Crystal & System & Theory & Remark & Result \\
\hline
a-Ga-Zn-O (cation ratio Ga:Zn = 1:5) & Zn atom (bonded to 4 O; 3.51 Å from the defect) at an O vacancy (charge +2; the missing O was bonded to 1 Ga and 2 Zn; nearest metals Zn at 1.8 Å, Zn at 1.8 Å, Ga at 2.9 Å, Zn at 3.1 Å and Zn at 3.5 Å) & HSE06 on r2SCAN geometries & such values missed their lab check; a learned potential made the glass & quadrupole coupling C_Q of ⁶⁷Zn -21.0 MHz \\
a-Ga-Zn-O (cation ratio Ga:Zn = 1:2) & Zn atom (bonded to 4 O; 2.56 Å from the defect) at interstitial H (charge -1; as a hydroxyl; nearest metals Zn at 2.4 Å, Zn at 2.6 Å, Zn at 2.6 Å, Zn at 2.6 Å and Zn at 2.7 Å) & HSE06 on r2SCAN geometries & such values missed their lab check; a learned potential made the glass; metals trap two of the electrons, and in HSE06 such forms are almost never as stable as charge +1; includes a lasting rearrangement of the glass; the sign means little, as η is near 1 & quadrupole coupling C_Q of ⁶⁷Zn -26.1 MHz \\
amorphous Ga-Zn oxide (Ga:Zn = 5:1) & Zn atom (bonded to 4 O; 3.14 Å from the defect) at interstitial H (charge +1; as a hydroxyl; nearest metals Ga at 2.3 Å, Zn at 2.3 Å, Ga at 2.6 Å, Ga at 2.7 Å and Ga at 2.8 Å) & LAK on r2SCAN geometries & such values missed their lab check; a learned potential made the glass; includes a lasting rearrangement of the glass & quadrupole coupling C_Q of ⁶⁷Zn 13.1 MHz \\
amorphous oxide with a metal composition of In:Ga:Zn = 3:2:1 & Zn atom (bonded to 4 O; 3.71 Å from the defect) at interstitial H (charge +1; as a hydroxyl; nearest metals In at 2.6 Å, In at 2.6 Å, Ga at 2.6 Å, Ga at 2.7 Å and In at 3.0 Å) & r²SCAN & such values missed their lab check; a learned potential made the glass & quadrupole coupling C_Q of ⁶⁷Zn 17.6 MHz; field-gradient asymmetry η 0.33 \\
a-In-Zn-O (cation ratio In:Zn = 1:3) & Zn atom (bonded to 4 O; 2.79 Å from the defect) at interstitial H (charge +1; as a hydroxyl; nearest metals Zn at 2.3 Å, Zn at 2.4 Å, Zn at 2.5 Å, Zn at 2.8 Å and In at 3.3 Å) & HSE06 on r2SCAN geometries & such values missed their lab check; a learned potential made the glass; includes a lasting rearrangement of the glass; the sign means little, as η is near 1 & quadrupole coupling C_Q of ⁶⁷Zn 25.8 MHz \\
amorphous oxide with a metal composition of In:Ga:Zn = 1:2:1 & Zn atom (bonded to 4 O; 2.10 Å from the defect) at an O vacancy with one H 3.3 Å away (charge -1; as H on metal; the missing O was bonded to 2 Ga and 1 Zn; the metals nearest to the vacant site are In at 1.5 Å, Ga at 1.8 Å, Zn at 2.1 Å, In at 3.2 Å and Ga at 3.3 Å) & HSE06 on r2SCAN geometries & such values missed their lab check; a learned potential made the glass; metals trap two of the electrons, and in HSE06 such forms are almost never as stable as charge +1 & quadrupole coupling C_Q of ⁶⁷Zn -35.8 MHz \\
amorphous oxide with a metal composition of In:Ga:Zn = 1:3:6 & Zn atom (bonded to 4 O; 3.81 Å from the defect) at an O vacancy (charge +2; the missing O was bonded to 1 Ga and 3 Zn; nearest metals Zn at 2.3 Å, Zn at 2.5 Å, Zn at 2.6 Å, Ga at 2.8 Å and Zn at 3.2 Å) & LAK on r2SCAN geometries & such values missed their lab check; a learned potential made the glass; includes a lasting rearrangement of the glass & quadrupole coupling C_Q of ⁶⁷Zn -24.0 MHz \\
a-In-Zn-O (cation ratio In:Zn = 1:5) & Zn atom (bonded to 3 O; to 4 O without the defect; 2.25 Å from the defect) at an O vacancy (charge +2; the missing O was bonded to 4 Zn; nearest metals Zn at 2.0 Å, Zn at 2.1 Å, Zn at 2.3 Å, Zn at 2.5 Å and Zn at 3.3 Å) & r²SCAN & such values missed their lab check; a learned potential made the glass; includes a lasting rearrangement of the glass & quadrupole coupling C_Q of ⁶⁷Zn 48.7 MHz; field-gradient asymmetry η 0.58 \\
a-Ga-Zn-O (cation ratio Ga:Zn = 1:1) & Zn atom (bonded to 4 O; to 5 O without the defect; 2.42 Å from the defect) at interstitial H (charge -1; as H on metal; nearest metals Zn at 1.6 Å, Zn at 2.2 Å, Zn at 2.4 Å, Zn at 2.8 Å and Ga at 2.8 Å) & HSE06 on r2SCAN geometries & such values missed their lab check; a learned potential made the glass; usually not the lowest form at this charge; includes a lasting rearrangement of the glass & quadrupole coupling C_Q of ⁶⁷Zn 36.2 MHz \\
amorphous In-Zn oxide (In:Zn = 1:2) & Zn atom (bonded to 4 O; 3.69 Å from the defect) at an O vacancy holding two H (charge +2; as one H on metal and a hydroxyl; the missing O was bonded to 2 In and 2 Zn; nearest metals Zn at 1.9 Å, In at 2.4 Å, Zn at 2.7 Å, In at 2.7 Å and Zn at 3.1 Å) & r²SCAN & such values missed their lab check; a learned potential made the glass; the sign means little, as η is near 1 & quadrupole coupling C_Q of ⁶⁷Zn 14.6 MHz; field-gradient asymmetry η 0.97 \\
a-Ga-Zn-O (cation ratio Ga:Zn = 2:1) & Zn atom (bonded to 5 O; 2.48 Å from the defect) at interstitial H (charge -1; as H on metal; nearest metals Ga at 1.6 Å, Zn at 2.5 Å, Zn at 3.0 Å, Zn at 3.1 Å and Zn at 3.2 Å) & LAK on r2SCAN geometries & such values missed their lab check; a learned potential made the glass; usually not the lowest form at this charge & quadrupole coupling C_Q of ⁶⁷Zn 27.9 MHz \\
a-In-Zn-O (cation ratio In:Zn = 2:1) & Zn atom (bonded to 5 O at 1.86 to 2.39 Å), pristine structure from quench run 7 & HSE06 on r2SCAN geometries & such values missed their lab check; a learned potential made the glass & quadrupole coupling C_Q of ⁶⁷Zn -32.2 MHz \\
amorphous In-Ga-Zn oxide (In:Ga:Zn = 2:1:1) & Zn atom (bonded to 5 O and 1 H; to 5 O without the defect; 2.12 Å from the defect) at an O vacancy with one H 2.1 Å away (charge -1; as H on metal; the missing O was bonded to 2 Ga and 1 Zn; the metals nearest to the vacant site are Ga at 1.6 Å, Zn at 1.9 Å, Ga at 1.9 Å, Ga at 2.7 Å and Zn at 3.4 Å) & LAK on r2SCAN geometries & such values missed their lab check; a learned potential made the glass; it may ionize in a larger cell; metals trap two of the electrons, and in HSE06 such forms are almost never as stable as charge +1 & quadrupole coupling C_Q of ⁶⁷Zn 14.9 MHz \\
amorphous oxide with a metal composition of In:Ga:Zn = 10:1:1 & Zn atom (bonded to 4 O and 1 H; to 4 O without the defect; 2.16 Å from the defect) at interstitial H (charge -1; as H on metal; nearest metals In at 1.8 Å, Zn at 2.2 Å, In at 2.8 Å, In at 3.2 Å and In at 3.2 Å) & HSE06 on r2SCAN geometries & such values missed their lab check; a learned potential made the glass; usually not the lowest form at this charge; includes a lasting rearrangement of the glass & quadrupole coupling C_Q of ⁶⁷Zn -18.4 MHz \\
amorphous oxide with a metal composition of In:Ga:Zn = 2:3:1 & Zn atom (bonded to 4 O; 3.23 Å from the defect) at interstitial H (charge +1; as a hydroxyl; nearest metals Ga at 2.3 Å, Zn at 2.5 Å, In at 2.6 Å, Ga at 3.0 Å and In at 3.2 Å) & r²SCAN & such values missed their lab check; a learned potential made the glass; the sign means little, as η is near 1 & quadrupole coupling C_Q of ⁶⁷Zn -7.0 MHz; field-gradient asymmetry η 0.98 \\
amorphous In-Ga-Zn oxide (In:Ga:Zn = 2:1:2) & Zn atom (bonded to 4 O at 1.93 to 2.00 Å), defect-free, quenched sample 6 & r²SCAN & such values missed their lab check; a learned potential made the glass & quadrupole coupling C_Q of ⁶⁷Zn 10.8 MHz; field-gradient asymmetry η 0.45 \\